At the r²SCAN level, a Pd-for-Pb substitution in PZT 50/50 (R3m, #160) (3a site, CN = 9 (O), d_avg = 2.77 Å) shows a shortest Pd–O bond length, q = -2 of 2.08 angstrom and a Pd off-site displacement, q = -2 of 1.43 angstrom.
According to B3LYP-D4/C-PCM, the first intermediate in the aqueous cleavage of the Si-Si bond of SiH(OSiH3)(SiH3)-SiH3 (a cluster model of silicon's native oxide) by NH2O⁻ (3 further explicit waters, etchant at 1 mol/L, associative path; at this point: adduct) has a Si-Si bond distance (bond to the leaving group) of 2.354 angstrom.
According to HSE, a defect pair of an As-for-N substitution and a Li-for-Ga substitution in gallium(III) nitride (+1 charge state, S = 1/2, symmetry close to C1) (remark: a lower, rearranged state exists) has a total spin-up minus spin-down population of the As atoms of 0.41 electrons, a total spin-up minus spin-down population of the Ga atoms of 0.14 electrons, a total spin-up minus spin-down population of the Li atoms of 0.01 electrons and a total spin-up minus spin-down population of the N atoms of 0.45 electrons.
At the r²SCAN level, Mg-doped Σ9 (114)[11̄0] symmetric tilt grain boundary of fcc Rh (area per solute atom of 1.23 nm²) (remark: this method missed its lab check) shows a minimum segregation energy over all sites, relative to a substitutional site in bulk Rh (negative if bound) of -0.66 eV.